| crystal | symmetry | method | bulk elastic modulus [GPa] |
|---|---|---|---|
| intermetallic Ti2AuAl2 | P4/mbm | DFT-r2SCAN | 127 |
| intermetallic ZrRhPdGa | I-4m2 | DFT-r2SCAN | 179 |
| Ag4CdSi2S7 | Cc | DFT-r2SCAN | 52 |
| EuCu4P3 (europium copper phosphide) | P4/mmm | DFT-r2SCAN | 111 |